Within PBEsol with a finer k-mesh on r2SCAN+rVV10 geometries, a wurtzite-phase AlN (0001) layer between two grounded Ru (0001) contacts (8 cation planes thick, hcp Ru strained to fit the film, abrupt single-domain model, with 1 N added for each outermost cation at its top interface) (remark: not checked against measurements) is found to have an energy difference between the polarities (polarized up minus down) of -2.95 J/m².